Simulation summary

compound, case, method, remark, result
a free-standing (010) film of 6 cation layers cut from monoclinic (P21/c) ZrO2, "at +1.5% biaxial strain, bare", r2SCAN+rVV10, not checked against measurements, cation Bader charge averaged over cation layer 1 on both sides (layer 1 = outermost) 2.63 e; cation Bader charge averaged over cation layer 2 on both sides (layer 1 = outermost) 2.66 e; cation Bader charge averaged over cation layer 3 on both sides (layer 1 = outermost) 2.67 e
a free-standing (011) film of 8 cation layers cut from monoclinic (P21/c) HfO2, "at -3% biaxial strain, bare", r2SCAN+rVV10, not checked against measurements, cation Bader charge averaged over cation layer 1 on both sides (layer 1 = outermost) 2.57 e; cation Bader charge averaged over cation layer 2 on both sides (layer 1 = outermost) 2.61 e; cation Bader charge averaged over cation layer 3 on both sides (layer 1 = outermost) 2.64 e; cation Bader charge averaged over cation layer 4 on both sides (layer 1 = outermost) 2.64 e
vacuum-separated Hf₀.₅Zr₀.₅O₂ (011) slab containing 6 cation planes and constructed from the non-centrosymmetric orthorhombic structure (space group Pca2_1), "polar axis c, Hf and Zr in alternate planes, with 3 H2O taken up on each face and 1 × (H⁺ taken off on the positive face and H⁺ added on the negative face) per 37 Å² cell", r2SCAN+rVV10, not checked against measurements, average cation Bader charge in cation layer 1 (counted from the positive polar surface) 2.67 e; average cation Bader charge in cation layer 2 (counted from the positive polar surface) 2.68 e; average cation Bader charge in cation layer 3 (counted from the positive polar surface) 2.67 e; average cation Bader charge in cation layer 4 (counted from the positive polar surface) 2.67 e; average cation Bader charge in cation layer 5 (counted from the positive polar surface) 2.68 e; average cation Bader charge in cation layer 6 (counted from the positive polar surface) 2.66 e